DFT results

Hf3NbS8 (P2/m), +3% uniaxial strain along [010]; PBE+D3(BJ); energy relative to the unstrained cell: 7.706 meV/atom; uniaxial stress, positive in tension: 3.941 GPa